First-principles data

Compound, Space group, System, Theory, Result, experimental value
carbon diselenide, P4_2/mnm, at 1.5 GPa, r2SCAN+rVV10, lattice constant a 5.183 Å; lattice constant c 5.758 Å; density 3.650 g/cm³; mean distance to the nearest neighbour 1.688 Å; shortest distance from Se to its first shell of neighbours 1.688 Å; longest distance from Se to its first shell of neighbours 1.688 Å, -
Ca4Ag3Ge, R-3m, -1.6% uniaxial strain along [11-20], r²SCAN, "density of states within about 0.2 eV of the Fermi level 0.415 states/eV per atom; energy relative to the unstrained cell 1.342 meV/atom; uniaxial stress, positive in tension -1.055 GPa", -
MgZrCo2, Fm-3m, biaxially strained by +3% in the (110) plane, PET-OMat-S (machine-learned potential), "energy relative to the unstrained cell 17.56 meV/atom; mean in-plane stress, positive in tension 5.976 GPa", -
body-centered cubic niobium, -, biaxially strained by -0.8% in the (110) plane, AM05, reflectance at 589 nm 55.97 %; refractive index at 589 nm 3.241; extinction coefficient at 589 nm 3.385; refractive index at 193 nm 0.725; extinction coefficient at 193 nm 2.765, unstrained Nb (Im-3m): refractive index = 2.83 (at 632.8 nm)
Mg4PbP2Bi2, P4/mmm, -, rSCAN, volume 27.7 Å³ per atom, -
ordered NaTa0.75Nb0.25O3, Im-3m, -, SevenNet-0 (machine-learned potential), formation energy -2.61 eV per atom, -
ordered Cd0.25Hg0.75Se0.75Te0.25, Amm2, -, r²SCAN, density 7.236 g/cm³; mean distance to the nearest neighbour 2.698 Å; lattice constant a 4.441 Å; lattice constant b 8.883 Å; lattice constant c 12.55 Å; mean distance from the Cd site to its 4 nearest neighbours 2.699 Å, -
NiAg2, C2/m, at 16 GPa, WC, density of states within about 0.2 eV of the Fermi level 0.684 states/eV per atom; spin polarisation near the Fermi level -12.91 %; largest spin moment on one atom 0.115 μB, -
CaRuC, P4/nmm, at 1.5 GPa, HSE, calculated band gap 0.00 eV, -
Sc3GaAl2N6, Cm, "+1.6% [001] uniaxial strain, lateral dimensions fixed", AM05, calculated band gap 2.25 eV, -
YFe2GeP, I4mm, -, GGA-PBEsol, calculated band gap 0.00 eV, -
lithium aluminate, P6_3/mmc, -, GGA-PBEsol, mean electron effective mass 0.46 electron masses, -